TPSS predicts that the monoclinic Y2HfGeO7 (010) surface (Cm, monoclinic) (13.9 Å thick film) (remark: doubtful: it includes the strain energy of another functional's geometry) has a surface formation energy of 1.16 J/m^2.
optB88-vdW predicts that Ge substituting for P in B2NP (P3m1) (1 in 9) (remark: doubtful: it includes the strain energy of another functional's geometry) has an energy of substitution of 2.45 eV.